DFT results

Q: What does PET-OMat-S (machine-learned potential) give for PbSnS2 in R-3m, no. 166 (remark: without LO-TO splitting)?
A: The highest optical phonon frequency at Γ is 224 cm⁻¹.

Task: estimate the GFN1-xTB (tight binding) result for ordered Sn0.125Ge0.75Si0.125 in I-4, no. 82 (+2% biaxial strain in the (001) plane).
Answer: elastic strain energy 6.002 meV/atom and average in-plane stress (σxx + σyy)/2 (tensile > 0) 1.917 GPa

Q: What does HSE06 give for TiMnAu4 in C2/m?
A: The electronic DOS in a window of about ±0.2 eV centered on the Fermi energy is 0.280 states/eV per atom, the near-EF spin polarization is 10.29 % and the maximum site-projected spin moment is 4.524 Bohr magnetons.

Task: estimate the HSE06 result for ordered Si0.5Ge0.5 in P-6m2, no. 187 (-0.5% biaxial strain in the (0001) plane).
Answer: calculated min. direct gap 1.258 eV, elastic strain energy 0.786 meV/atom and average in-plane stress (σxx + σyy)/2 (tensile > 0) -1.113 GPa

Q: What does r2SCAN+rVV10 give for HfSnPtSeS5 in P1, no. 1?
A: The ΔHf is -0.90 eV atom⁻¹.

Task: estimate the HISS result for Hf4AuSiC2 in P-6m2, no. 187.
Answer: average volume per atom 15.9 Å^3/atom

Task: estimate the HISS result for Ni4NbWAl6 in C2/m, no. 12.
Answer: electronic DOS in a window of about ±0.4 eV centered on the Fermi energy 0.339 states/eV per atom

Q: What does r²SCAN give for TlHfS2Cl in P21/m, no. 11 (-1.5% uniaxial strain along [010])?
A: The average volume per atom is 26.5 Å^3/atom.

Q: What does r²SCAN give for CuAg2Al in I4/mmm, no. 139?
A: The average volume per atom is 15.1 Å^3/atom.

Task: estimate the PET-OMat-S (machine-learned potential) result for GeS2 in I-42d (+1.5% biaxial strain in the (001) plane).
Answer: elastic strain energy 0.514 meV/atom and average in-plane stress (σxx + σyy)/2 (tensile > 0) 0.213 GPa

In the lab, unstrained RhSn2 (C16, I4/mcm) shows a band gap of 0 eV (a metal, no gap).
Q: What does HISS give for RhSn2 in I4/mcm, no. 140 (+2% biaxial strain in the (001) plane, other dimensions held)?
A: The calculated bandgap is 0.00 eV.

Q: What does HISS+SOC give for Pt2Cu2AsPS4 in Cm, no. 8 (remark: doubtful)?
A: The calculated min. direct gap is 1.760 eV.

Task: estimate the r²SCAN result for Sr2ZnO3 in Pnma, no. 62 (+1% biaxial strain in the (100) plane) (remark: without LO-TO splitting).
Answer: highest optical phonon frequency at Γ 532 cm⁻¹

Q: What does r²SCAN give for lead tetrafluoride in Fdd2, no. 43 (on the lattice of ZrF4)?
A: The calculated bandgap is 2.27 eV.

Task: estimate the HISS result for iridium pernitride in P21/c, no. 14 (+2.4% biaxial strain in the (010) plane).
Answer: calculated bandgap 1.33 eV

Q: What does HISS give for Ti2NiSi in P4/mmm, no. 123?
A: The average volume per atom is 13.5 Å^3/atom.

Task: estimate the PBEsol result for BaPbSSe in R3m.
Answer: directional harmonic mean hole mass ⟨1/mh*⟩⁻¹ 0.368 m0, G_VRH 24.93 GPa, VRH-averaged elastic modulus E 63.97 GPa, single-crystal elastic constant C11 79.60 GPa and single-crystal elastic constant C12 27.15 GPa

Q: What does PET-MAD-S 1.6+D3(BJ) (machine-learned potential) give for FrBe2BO3F2 in R32, no. 155 (+2% biaxial strain in the (0001) plane)?
A: The average volume per atom is 14.3 Å^3/atom.

Q: What does LDA give for NiCuIn4 in P4/mmm, no. 123 (remark: without LO-TO splitting)?
A: The highest optical phonon frequency at Γ is 208 cm⁻¹.

Task: estimate the r²SCAN result for HgZn3SeS3 in Pmm2.
Answer: average electron effective mass 0.14 m0

Q: What does r²SCAN give for Rb3CdH5 in I4/mcm, no. 140 (+1.6% biaxial strain in the (001) plane)?
A: The lowest optical-branch frequency at the BZ center (negative for an imaginary mode) is 31.07 cm⁻¹, the relative permittivity εr (electronic contribution, averaged over directions) is 2.877, the directionally averaged long-wavelength refractive index is 1.696 and the ne − no is 0.021.

Q: What does PBEsol give for Mg2ZnCdTe4 in Pm?
A: The incompressibility is 40 GPa.

Q: What does optB86b-vdW give for krypton in P63/mmc, no. 194 (at 3 GPa)?
A: The average volume per atom is 33.5 Å^3/atom.

Task: estimate the PET-OMAD-S (machine-learned potential) result for ordered CGe0.5Si3.5 in Imm2, no. 44 (remark: without LO-TO splitting).
Answer: highest optical phonon frequency at Γ 621 cm⁻¹

Task: estimate the r2SCAN+D4 result for CaZnSi2N4 in I-4, no. 82.
Answer: static εr 11.8

Q: What does HSE03+SOC give for In2Ga2PSbAs2 in Pm, no. 6 (remark: doubtful: the gap is so narrow that the bands may be inverted)?
A: The directional harmonic mean hole mass ⟨1/mh*⟩⁻¹ is 0.052 m0.

Task: estimate the PET-MAD-S 1.6 (machine-learned potential) result for Zr3Ti6C2N in C2/m, no. 12.
Answer: G_VRH 82.08 GPa, VRH-averaged elastic modulus E 202.7 GPa, max. Γ phonon freq. (computed cell) 645.3 cm⁻¹, E_mix (ref. ZrTi2N and ZrTi2C, both Cmmm) -5.040 meV/atom, ν (Hill average) 0.235 and longitudinal sound velocity vl (polycrystalline) 6.645 km s⁻¹

Task: estimate the vdW-DF3-opt2 result for titanium disulfide in P63mc, no. 186.
Answer: lowest optical-branch frequency at the BZ center (negative for an imaginary mode) 28.32 cm⁻¹

Q: What does HSE06 give for Ag2ZnSiTe4 in I-4, no. 82?
A: The average volume per atom is 30.1 Å^3/atom.

Q: What does HSE06 give for Li2TeBr4I2 in I4/m?
A: The average electron effective mass is 0.36 m0.

Q: What does HSE06 give for CaAg2GeS4 in I222, no. 23 (+1.5% uniaxial strain along [100])?
A: The lowest optical-branch frequency at the BZ center (negative for an imaginary mode) is 47.38 cm⁻¹.

Q: What does HSE06 give for Nb4C3 in R3m, no. 160 (remark: doubtful: it includes the strain energy of another functional's geometry)?
A: The ΔHf is -0.67 eV atom⁻¹.